compound, symmetry, method, net spin moment [Bohr magnetons per atom]
PaInLiCl6, P-31c, r2SCAN+rVV10, 0.11
CaFeCoSi2, I-4m2, r²SCAN, 0.00
TiVCu, P4/nmm, r²SCAN, 0.00
La3RuSi3, C2/m, r²SCAN, 0.00
Pb3CrLa5, P-62m, r²SCAN, 0.00
GdRb3Br6, C2, r2SCAN+rVV10, 0.70
Mn2TlCs3Cl8, P-3m1, r2SCAN+U+rVV10, 0.00
K4La3CeS8, R-3m, r2SCAN+rVV10, 0.06
V2Mn21C6, P1, r²SCAN, 0.18
MoVLiF6, P-31c, r2SCAN+U, 0.67
MnPt5Zn6, Cmmm, r²SCAN, 0.00
Ru2LiCsO8, C2/m, r²SCAN, 0.17
In2Zn3Y3, Cmcm, r²SCAN, 0.07
Ru2CuKO8, R-3, r²SCAN, 0.17
V2Cr3NaSe8, C2/m, r²SCAN, 0.93
PuCa3S4, P4/mmm, r²SCAN, 0.00
PdCu2KBr8, P-1, r2SCAN+rVV10, 0.00
AgPt4Pd7, P-3m1, r²SCAN, 0.27
Gd2ReO5, I4/m, r²SCAN, 0.00
NbFeLaBaO6, I-4, r2SCAN+U, 0.00
Na2InTiS4, P2/m, r²SCAN, 0.00
Ti2MgScN, P4/mmm, r²SCAN, 0.00
PdNiO3, Imm2, r2SCAN+U, 0.00
PaHCl, R-3m, r2SCAN+rVV10, 0.31
RhMnNb6, I4/mmm, r²SCAN, 0.00
CuGd2TlS4, Cmcm, r²SCAN, 0.00
GaPtV, Cmmm, r²SCAN, 0.03
C10H22Cl2CuN2O8S2, P-1, r2SCAN+rVV10, 0.02
Sr2BiMgO6, P21/c, r²SCAN, 0.10
CuAgKBr5, C2/c, r2SCAN+rVV10, 0.00
IrRhFeV, I-4m2, r²SCAN, 0.00
Zn4ScLa3, P4/mmm, r²SCAN, 0.09